Calculated properties

Mg3Co2In7 (C2/c) was studied in r2SCAN meta-GGA, where its V/N equals 21.3 Å³/atom.
Co3Ni (Pmm2) was studied in r2SCAN meta-GGA, where its V/N equals 10.6 Å³/atom.
Within r2SCAN meta-GGA, Yb2Pd(BO3)2 (P-1) is found to have a V/N of 11.6 Å³/atom.
Within r2SCAN+rVV10, K3UPu2S6 (C2/m) is found to have a V/N of 26.8 Å³/atom.
Ir₂Mg₃P₂ (No. 63) was studied in r2SCAN meta-GGA, where its V/N equals 16.3 Å³/atom.
Within r2SCAN meta-GGA, CuLa₈Zn₂ (No. 12) is found to have a V/N of 30.4 Å³/atom.
Within r2SCAN meta-GGA, Cr₃Hf₂Si₄ (No. 14) is found to have a V/N of 14.2 Å³/atom.
AuPtSr₃ (No. 65) was studied in r2SCAN meta-GGA, where its V/N equals 34.0 Å³/atom.